* tetragonal Ni$_{4}$PtMn$_{3}$ (I4/mmm, #139): SevenNet-0 (machine-learned potential) (remark: doubtful: it relaxed to a cell whose proportions differ from the given one's by over 8%) G$_{VRH}$ 49.13 GPa, polycrystalline Young's modulus (Hill) 133.3 GPa, single-crystal elastic constant C11 205.3 GPa, single-crystal elastic constant C12 132.4 GPa, single-crystal elastic constant C13 129.7 GPa, single-crystal elastic constant C33 205.7 GPa
* cubic Ag$_{3}$Fe (Pm$\bar{3}$m, #221): WC (remark: not the ground state) net spin moment 0.74 μB/atom
* rhombohedral AlSiSbN$_{4}$ (R3, #146): HSE06+BSE binding energy E$_{b}$ of the lowest-energy direct exciton 0.477 eV, optical gap (lowest bright exciton) 2.841 eV, index of refraction n at a wavelength of 589 nm accounting for electron-hole attraction 2.111
* cubic AgNi$_{3}$O$_{4}$ (Fm$\bar{3}$m, #225): PBE+U highest spin moment of any atom 1.650 μ_B
* AgMoZr2 (P4/mmm): LDA near-Fermi-level density of states (DOS, window half-width ≈ 0.2 eV) 0.812 states/eV per atom, average v$_{F}$ 3.868 10⁵ m/s
* cubic Pd$_{3}$LaB (Pm$\bar{3}$m, #221): PBEsol+U near-Fermi-level density of states (DOS, window half-width ≈ 0.2 eV) 0.859 states/eV per atom
* LiNbIrAl (P4222): PBEsol near-Fermi-level density of states (DOS, window half-width ≈ 0.4 eV) 0.506 states/eV per atom, ΔE relative to the F$\bar{4}$3m configuration 362.0 meV per atom
* tetragonal ZnLa$_{2}$Si (P4/mmm, #123): PBEsol+SOC calculated band-gap energy 0.00 eV